DFT results

Formula & Space group & System & Theory & Calculated minimum direct band gap [eV] \\
\hline
ZrBr2 & - & sheet & HSE06@PBE & 1.163 \\
InAlSe2 & Cm & +2% uniaxial strain along [100], other dimensions held & PBE+D3(BJ) & 1.128 \\